First-principles data

cubic ZnS [No. 216], in tension along [100], other stresses relaxed; r2SCAN; distance between the Zn-S neighbours that the load stretches most (at 27.5% tensile strain): 2.471 Å; distance between the Zn-S neighbours that the load stretches most (at 30% tensile strain): 2.490 Å